Calculated properties

With rSCAN, we obtain for a neutral gold self-interstitial (Auᵢ) in YAu₂Ga₂ (#139) (cell size N_atoms = 25) a DOS within ~0.4 eV of EF of 0.367 states/eV per atom.
With rev-vdW-DF2, we obtain for Mg₆Ir (#63) a DOS within ~0.4 eV of EF of 0.430 states/eV per atom.
With HISS, we obtain for the (010) surface of AlSb (Cm) (6.4 Å film) a vacuum work function of 4.14 eV. Experiment gives AlSb (zincblende, F-43m) a work function of 4.86 eV.
With N12, we obtain for the (11-20) surface of Ti2Ru3Sb2 (R3m) (10.9 Å film) (remark: doubtful: it includes the strain energy of another functional's geometry) a surface formation energy of 1.90 J/m^2.
Calculations on a neutral Ti interstitial in TiSn3S6Se2 (P-3m1) (36-atom cell, from the pure elements) with DFT (LDA) (remark: doubtful: it includes the strain energy of another functional's geometry) yield a defect formation energy of -2.04 eV.
With DFT (PBEsol), we obtain for a (110) film of Ca5ZnIn4 (about 8 Å thick, with Cd for the outermost In) a vacuum work function of 3.26 eV.
Calculations on zinc at the aluminum position (Zn_Al) (site 4 of 5) in Ca₂AgAl₇ (#21) (substitution level 1/21) with DFT (PBEsol) yield a unit-cell parameter a of 5.934 Å, a lattice parameter b of 5.951 Å, a length of lattice vector c of 11.43 Å, a mean distance between the dopant and its 5 nearest neighbours of 2.567 Å and an atomic volume change ΔΩ/Ω0 of -0.957 %.
Calculations on manganese at the chromium position (Mn_Cr) in Zr₃CrAl₂C₂ (#156) (substitution level 1/4) with PET-OMat-S (machine-learned potential) yield a substitution energy of -0.07 eV.
Calculations on ThHg₃ (#194) with hybrid DFT (HSE06) yield a DOS within ~0.4 eV of EF of 0.443 states/eV per atom.
With MACE-MPA-0+D3(BJ) (machine-learned potential), we obtain for neutral K on the Rb site in tetragonal Rb₂KNbO₄ (#121) (pure-element reservoirs, 40-atom supercell) a defect formation energy of -0.17 eV.
Calculations on Cu substituting for Ni (site 2 of 2) in TiWNi2Si2 (P21/m) (1 in 8) with DFT (PBEsol) yield a substitution energy of 0.97 eV.
With PET-OMat-S (machine-learned potential), we obtain for MgIn4Ga4 (I4/mmm) (remark: doubtful: it relaxed to a cell whose proportions differ from the given one's by over 8%; without LO-TO splitting) a highest-frequency Γ mode without LO–TO splitting of 174 cm⁻¹.
With hybrid DFT (HSE06), we obtain for phosphorus at the arsenic position (P_As) (next to 2 Si) in Ba₃Si₂As₄ (#15) (substitution level 1/16) a calculated largest Eg near the Fermi energy of 1.355 eV and a calculated HOMO-LUMO gap of 1.355 eV.
With DFT (PBEsol), we obtain for NpRh₂Ge₂(100) surface (#139) (film 6.1 angstroms in thickness) a vacuum work function of 4.08 eV.
With hybrid DFT (HSE06), we obtain for Ca₂MgS₃(10-10) surface (#164) (film 10.1 angstroms in thickness) an E_vac − E_VBM of 5.73 eV.
With DFT (r2SCAN), we obtain for CsSrSbBr₆ (#149) a formation energy of -1.69 eV atom⁻¹.
With DFT (PBEsol), we obtain for La₂Ni₂Zn (#12) a unit-cell parameter a of 6.915 Å, a lattice parameter b of 8.366 Å, a length of lattice vector c of 4.323 Å, a density of 7.824 g/cm^3, an average nearest-neighbor distance ⟨dNN⟩ of 2.685 Å and a mean nearest-neighbour (NN) distance of nickel for a coordination number of 10 of 2.839 Å.
Calculations on MgHgZn₂Se₃S (#8) with SevenNet-l3i5 (machine-learned potential) yield a cell volume per atom of 25.3 Å3/atom.
Calculations on palladium at the gold position (Pd_Au) (site 2 of 3) in V₂Au₃ (#129) (substitution level 1/24) with DFT (PBEsol) (remark: not the ground state) yield a DOS within ~0.4 eV of EF of 0.984 states/eV per atom, a DOS spin polarization near EF of 30.56 %, a total spin magnetic moment of the cell of 14.64 Bohr magnetons and a largest atomic spin magnetic moment of 1.533 Bohr magnetons.
Calculations on strontium at the lanthanum position (Sr_La) (14-fold site) in LaRhSn₂ (#12) (substitution level 1/8) with DFT (r2SCAN) yield a DOS within ~0.4 eV of EF of 0.468 states/eV per atom.
Calculations on a neutral vacancy on the barium sublattice (V_Ba) (20-fold site) in Ba₃Rh₇B₂ (#12) (cell size N_atoms = 36) with hybrid DFT (HSE06) yield a DOS within ~0.4 eV of EF of 0.494 states/eV per atom.
Calculations on RbCo₃O₆(010) surface (#12) (film 16.8 angstroms in thickness) with WC yield a vacuum work function of 5.38 eV.
With DFT (r2SCAN), we obtain for a neutral vacancy on the aluminum sublattice (V_Al) (4-fold site) in BaZnAl₃ (#107) (cell size N_atoms = 45) a DOS within ~0.4 eV of EF of 0.332 states/eV per atom.
Calculations on B1 potassium bromide with evGW0@PBEsol yield a calculated energy gap of 7.01 eV. In experiments on it, the band gap is 7.5 eV.
With DFT (r2SCAN), we obtain for high-pressure orthorhombic iron tetraphosphide(110) surface (film 8.9 angstroms in thickness) a calculated Eg (direct) of 0.943 eV. Experimentally, bulk FeP4 (monoclinic, P21/c) has a band gap of 0.32 eV (300 K, thermal gap, twice the resistivity activation energy, resistivity vs temperature).
Calculations on cubic perovskite CsVF₃ with DFT (LDA) yield a largest atomic spin magnetic moment of 2.677 Bohr magnetons.
With hybrid DFT (HSE06), we obtain for a thin (100)-oriented layer of Ba₃AuAg₃ (approximately 11 Å thick, indexed in the ordered unit cell, with Cd on the outermost Ag sites) (remark: doubtful: this k-mesh is coarse for a metal) a vacuum work function of 2.50 eV.
Calculations on ZrS₂Br₂ (#12) with HSE06+D3 yield a calculated energy gap of 2.40 eV.
Calculations on a sheet of Sn2NiF6 (P-3) (1 layer) with HISS yield an E_vac − E_CBM of 2.45 eV.
With DFT (PBEsol), we obtain for a neutral vacancy on the zirconium sublattice (V_Zr) (next to 1 C and 5 N) in Zr₅NbCN₅ (#123) (48-atom cell, μi = μi(pure element)) a defect formation energy of 4.60 eV.
Calculations on Rh₈Pd(100) surface (#139) (film 8.0 angstroms in thickness) with WC yield a DOS within ~0.2 eV of EF of 1.769 states/eV per atom.
Calculations on SrAuP (#187) with MACE-MPA-0 (machine-learned potential) yield an arithmetic mean of the Voigt and Reuss shear moduli of 33.02 GPa, a Hill Young's modulus EH of 84.45 GPa, a C11 of 126.0 GPa, a C12 of 53.64 GPa, a C13 of 35.12 GPa and a C33 of 87.76 GPa.